Simulation summary

r2SCAN+rVV10 run on Ce₄As₃ [I4̄3d, No. 220] finished: states at the Fermi level = 0.50 per eV per atom
r²SCAN run on ScMg2In3 [P-1] finished: volume = 22.8 Å³ per atom
r²SCAN run on SrCoC [P2₁/c, No. 14] finished: permittivity at 633 nm (ε1) = 3.7, permittivity at 633 nm (ε2) = 14
r²SCAN run on NiAlGe [P4/nmm] finished: electrons per atom (filled shells, Ni 3d) = 8.9, band centre from the Fermi level (filled shells, Ni 3d) = -2.50 eV, electrons per atom (filled shells, Al 3p) = 2.1, band centre from the Fermi level (filled shells, Al 3p) = -4.96 eV, electrons per atom (filled shells, Ge 4s) = 1.3, band centre from the Fermi level (filled shells, Ge 4s) = -9.33 eV
r2SCAN+U run on LaCrSnO6 [P-31c] finished: electrons per atom (filled shells, Sn 5s) = 0.6, band centre from the valence band top (filled shells, Sn 5s) = -6.25 eV, electrons per atom (filled shells, Sn 5p) = 0.8, band centre from the valence band top (filled shells, Sn 5p) = -4.08 eV, electrons per atom (filled shells, O 2p) = 4.8, band centre from the valence band top (filled shells, O 2p) = -2.53 eV
r²SCAN run on Ti6CoSe2 [P-62m] finished: interband ε2 (0.5 eV) = 59, interband ε2 (0.75 eV) = 54, interband ε2 (1 eV) = 37, interband ε2 (1.25 eV) = 44, interband ε2 (1.5 eV) = 32, interband ε2 (2 eV) = 23
r²SCAN run on Mg₆RhAu₂ [P3̄m1, No. 164] finished: nearest neighbours (Mg–Rh) = 2.57 Å, nearest neighbours (Mg–Au) = 2.72 Å
r²SCAN run on PtSiP [P2₁, No. 4] finished: mean Bader basin volume (Pt) = 20.3 Å³, mean Bader basin volume (Si) = 11.0 Å³, mean Bader basin volume (P) = 17.2 Å³
r2SCAN+rVV10 run on RbYCdCl₆ [P3̄1c, No. 163] finished: electron density of states mass = 1.2 m_e, effective density of conduction states at 300 K = 3.3e+19 per cm³, distance to the next conduction band = 0.00 eV, hole mass = 14 m_e, hole density of states mass = 14 m_e, effective density of valence states at 300 K = 1.4e+21 per cm³
r²SCAN run on ScPd₆Pb [P4/mmm, No. 123] finished: mean Bader basin volume (Sc) = 9.9 Å³, mean Bader basin volume (Pd) = 17.1 Å³, mean Bader basin volume (Pb) = 17.6 Å³
r²SCAN run on SrCu₉Ge₄ [I4/mcm, No. 140] finished: plasma frequency = 3.31 eV, rms Fermi velocity = 5.87 ×10⁵ m/s, resistivity times mean free path = 27.9 ×10⁻¹⁶ Ω m², lowest plasma frequency = 3.08 eV, highest plasma frequency = 3.42 eV, resistivity times mean free path along best axis = 25.1 ×10⁻¹⁶ Ω m²
r²SCAN run on Ba₂Ir₃SbO₁₂ [C2, No. 5] finished: mean electron effective mass = 1.50 electron masses